Compound; Space group; Method; Calculated E_gap [eV]; experimental value
PdIn; C2/m; DFT-HSE06; 0.00; PdIn (B2, Pm-3m): band gap = 0 eV (a metal, no gap)